DFT results

Q: What does r2SCAN give for Sc$_3$Pt$_3$CuGe$_2$ (P$\bar{6}$2m)?
A: The imaginary part of the dielectric constant due to interband transitions at 3 eV is 15 and the imaginary part of the dielectric constant due to interband transitions at 5 eV is 8.3.

Task: estimate the r2SCAN result for Y$_2$Cu$_2$Ag (Cmmm).
Answer: imaginary part of the dielectric constant due to interband transitions at 0.5 eV 61, imaginary part of the dielectric constant due to interband transitions at 0.75 eV 64, imaginary part of the dielectric constant due to interband transitions at 1 eV 45, imaginary part of the dielectric constant due to interband transitions at 1.25 eV 25, imaginary part of the dielectric constant due to interband transitions at 1.5 eV 15 and imaginary part of the dielectric constant due to interband transitions at 2 eV 7.9

Task: estimate the r2SCAN result for Ni$_2$RhZn (I4/mmm).
Answer: imaginary part of the dielectric constant due to interband transitions at 0.5 eV 60, imaginary part of the dielectric constant due to interband transitions at 0.75 eV 53, imaginary part of the dielectric constant due to interband transitions at 1 eV 44, imaginary part of the dielectric constant due to interband transitions at 1.25 eV 38, imaginary part of the dielectric constant due to interband transitions at 1.5 eV 38 and imaginary part of the dielectric constant due to interband transitions at 2 eV 30

Q: What does r2SCAN+rVV10 give for KGe$_2$Cl$_6$ (C2/m)?
A: The imaginary part of the dielectric constant due to interband transitions at 3 eV is 0.33 and the imaginary part of the dielectric constant due to interband transitions at 5 eV is 1.3.

Q: What does r2SCAN give for YSc$_2$Al$_2$ (P4/mbm)?
A: The imaginary part of the dielectric constant due to interband transitions at 3 eV is 9.0 and the imaginary part of the dielectric constant due to interband transitions at 5 eV is 7.4.

Task: estimate the r2SCAN result for ZrNiRhPd (Pmmm).
Answer: imaginary part of the dielectric constant due to interband transitions at 0.5 eV 18, imaginary part of the dielectric constant due to interband transitions at 0.75 eV 20, imaginary part of the dielectric constant due to interband transitions at 1 eV 21, imaginary part of the dielectric constant due to interband transitions at 1.25 eV 14, imaginary part of the dielectric constant due to interband transitions at 1.5 eV 16 and imaginary part of the dielectric constant due to interband transitions at 2 eV 32

Q: What does r2SCAN give for W$_2$Ir$_5$Pt (Amm2)?
A: The imaginary part of the dielectric constant due to interband transitions at 3 eV is 34 and the imaginary part of the dielectric constant due to interband transitions at 5 eV is 13.

Q: What does r2SCAN give for Mg$_4$RuIrGe$_2$ (P$\bar{6}$m2)?
A: The imaginary part of the dielectric constant due to interband transitions at 3 eV is 8.3 and the imaginary part of the dielectric constant due to interband transitions at 5 eV is 9.3.